rock-salt GeC, B_C center, substituted fraction x = 1/16 by PBEsol → density of states within about 0.4 eV of the Fermi level 0.351 states/eV per atom
WC-type NbN in P-6m2, neutral C interstitial, 36-atom cell by rSCAN → density of states within about 0.4 eV of the Fermi level 0.138 states/eV per atom
ZrTi2N3 in C2/m, Mo substituting for Zr, 1 in 5 by PBE → density of states within about 0.4 eV of the Fermi level 0.428 states/eV per atom
Ag3Cu4Al3 in P3m1, Pt_Cu center (site 3 of 4), 6.25% Pt doping by PBEsol (remark: doubtful: the k-mesh, or the interpolation on it, may be too coarse) → density of states within about 0.4 eV of the Fermi level 0.247 states/eV per atom
Hf3Zr2C2N3 in Cm, V_C (q = 0) center (next to 5 Hf and 1 Zr), 30-atom host supercell by r2SCAN → density of states within about 0.4 eV of the Fermi level 0.243 states/eV per atom
Nb2AsP in Imm2 by PBE → density of states within about 0.4 eV of the Fermi level 0.277 states/eV per atom
Ta2NbWAl12 in Pmmm, W_Ta (q = 0) center, 32-atom host supercell by PBEsol → density of states within about 0.4 eV of the Fermi level 0.295 states/eV per atom
rammelsbergite (NiAs2), Mn_Ni center, 25% Mn doping by PBEsol → density of states within about 0.4 eV of the Fermi level 0.342 states/eV per atom